Simulation summary

formula  space group  case  functional  remark  surface energy referenced to the bulk and molecular H2 [J m⁻²]
R8 Si (10-10) surface  R-3  H-passivated thin film, t = 3.4 Å  PET-OMat-S (machine-learned potential)  -  -0.051
2H-Ge (0001) surface  -  H-passivated thin film, t = 9.9 Å  PET-OMAD-S (machine-learned potential)  -  0.269
wurtzite Si0.5Ge0.5 (10-10) surface  -  H-passivated thin film, t = 13.6 Å  DFT-PBEsol  -  0.277
SnC (10-10) surface  P63mc  H-passivated thin film, t = 12.3 Å  vdW-DF-C09  doubtful: it includes the strain energy of another functional's geometry  -0.044
ordered Ge0.25Si0.75 (100) surface  Fmm2  H-passivated thin film, t = 5.8 Å  DFT-PBEsol  -  0.242
3C-SiC (110) surface  F-43m  H-passivated thin film, t = 7.7 Å  PET-OMat-S+D3(BJ) (machine-learned potential)  -  0.104
ordered Sn0.5Ge0.5 (0001) surface  R-3m  H-passivated thin film, t = 21.5 Å  DFT (r2SCAN)  doubtful: it includes the strain energy of another functional's geometry  0.433
ordered Sn0.25Si0.25Ge0.5 (11-20) surface  P3m1  H-passivated thin film, t = 6.1 Å  DFT (LDA)  -  0.250
hexagonal diamond Sn  P63/mmc  (0001) surface, 11.6 Å film, hydrogen-capped  DFT (LDA)  doubtful: it includes the strain energy of another functional's geometry  0.329
ordered Sn0.25Ge0.75 (001) surface  C2/m  H-passivated thin film, t = 14.3 Å  DFT (r2SCAN)  doubtful: it includes the strain energy of another functional's geometry  0.665
Ge3Si  P3m1  (11-20) surface, 11.9 Å film, hydrogen-capped  PW91  doubtful: it includes the strain energy of another functional's geometry  0.290
SnSi2 (100) surface  Imma  H-passivated thin film, t = 6.1 Å  DFT (r2SCAN)  -  0.149